Calculated properties

[r2SCAN+rVV10] β-Si3N4(0001) with 6.0 Cl and 6.0 NH per nm², band of the antisymmetric Si-N stretch of NH bonded to two Si (mixed with the bend of NH bonded to two Si; motion of the slab's own bonds; 9 modes per cell), cell covering 1.5 square nanometres: d_avg of the bonds involved in the stretching mode = 1.692 Å, Cartesian IFC between the bonded atoms in the bond direction = 22.7 eV/Å², assigned motion's contribution to the vibrational band = 61 %
[r2SCAN+rVV10] amorphous SiO2 with 4.1 OH per nm², band of the O-H stretch of weakly hydrogen-bonded OH bonded to Si (one mode per cell) at the reacting site after the step O-H* + SiH2I2 → O-SiH2I* + HI, 1.5 nm² cell (remark: one small patch, and a learned potential made the glass; the product may have lower forms): d_avg of the bonds involved in the stretching mode = 0.969 Å, Cartesian IFC between the bonded atoms in the bond direction = 45.5 eV/Å², H···I hydrogen-bond length = 2.71 Å
[DFT (PBEsol)] Ge(100)-2×1 saturated with one OH and one H per dimer (OH groups aligned on one side of the row), band of the O-H stretch of OH bonded to Ge (2 modes per cell) at the reacting site after the step O-H* + MoO2Cl2 → O-MoO2Cl* + HCl, cell covering 1.3 square nanometres (remark: the product may have lower forms): d_avg of the bonds involved in the stretching mode = 0.975 Å
[r2SCAN+rVV10] hydroxylated α-Al2O3(0001) with a bridging OH density of 15.3 nm⁻², band of the Mo-F stretch of F bonded to Mo (2 modes per cell) at the reacting site before the step O-MoF5* + H2O → O-MoF4(OH)* + HF (earlier: MoF6 binds at O-H and loses F as HF), cell covering 1.4 square nanometres: d_avg of the bonds involved in the stretching mode = 1.857 Å, Cartesian IFC between the bonded atoms in the bond direction = 22.3 eV/Å²
[r2SCAN+rVV10] Si(110), with one H on each top Si atom, band of the symmetric C-H stretch of CH3 bonded to Si (3 modes per cell) at the reacting site after the step Si-H* + SiMe3(NMe2) → Si-SiMe3* + HNMe2, 1.3 nm² cell (remark: the product may have lower forms): d_avg of the bonds involved in the stretching mode = 1.094 Å, Cartesian IFC between the bonded atoms in the bond direction = 30.0 eV/Å²
[r2SCAN+rVV10] (10-10) face of AlN whose topmost Al atoms each carry one NH2 and whose topmost N atoms each carry one H, band of the Al-N stretch of NH2 bonded to Al (mixed with the motion of the slab's own bonds; 2 modes per cell) at the reacting site before the step N-H* + HfCl4 → N-HfCl3* + HCl, cell covering 0.9 square nanometres: d_avg of the bonds involved in the stretching mode = 1.829 Å, Cartesian IFC between the bonded atoms in the bond direction = 15.4 eV/Å², assigned motion's contribution to the vibrational band = 65 %
[DFT (PBEsol)] hydroxyl-bearing (111) face of In2O3 (bixbyite structure) with 3.4 OH per nm² in bridging sites, band of the symmetric C-H stretch of CH3 bonded to Si (3 modes per cell) at the reacting site after the step O-H* + SiMe3(NMe2) → O-SiMe3* + HNMe2, cell covering 1.8 square nanometres (remark: the product may have lower forms): d_avg of the bonds involved in the stretching mode = 1.106 Å
[r2SCAN+rVV10] Ru(0001) with no preadsorbed species, band of the symmetric C-H stretch of CH3 bonded to N (4 modes per cell) at the reacting site after the step Hf(NMe2)4 → Hf(NMe2)3* + NMe2*, cell covering 1.0 square nanometres (remark: the product may have lower forms): d_avg of the bonds involved in the stretching mode = 1.104 Å, Cartesian IFC between the bonded atoms in the bond direction = 26.7 eV/Å²